Calculated properties

Crystal; Space group; Functional; Calculated VBM–CBM gap [eV]
monoclinic CsCdSnCl5; C2/c, monoclinic; r2SCAN+rVV10; 2.58